Calculated properties

trigonal I1 La1 Pt1 in P-3m1 by r2SCAN+D3(BJ) → me* 1.31 m_0
monoclinic Hg4 Mg2 S5 Se1 in Cm by SOGGA → me* 0.07 m_0
trigonal Ca1 I6 Rh1 Tl1 in P312 by r2SCAN → me* 0.82 m_0
monoclinic As1 Ba1 Sb1 Sr1 Zn1 in Pm by r2SCAN → me* 0.63 m_0